Calculated properties

We ran r²SCAN on NaLi6BiO6 (R-3m, no. 166) and found that its EFG tensor eigenvalue Vzz for Na is -0.24 ×10²¹ V/m², its asymmetry parameter of the electric field gradient at Na is 0.00, its absolute value of eQV_zz/h at the sodium nucleus is 0.614 MHz, its highest NQR transition frequency for Na is 0.307 MHz, its EFG tensor eigenvalue Vzz for Li is 0.187 ×10²¹ V/m² and its asymmetry parameter of the electric field gradient at Li is 0.15.
We ran r²SCAN on Ca3Au8In (R3m) and found that its EFG tensor eigenvalue Vzz for In is 1.37 ×10²¹ V/m², its asymmetry parameter of the electric field gradient at In is 0.00, its absolute value of eQV_zz/h at the indium nucleus is 25.6 MHz and its highest NQR transition frequency for In is 4.26 MHz.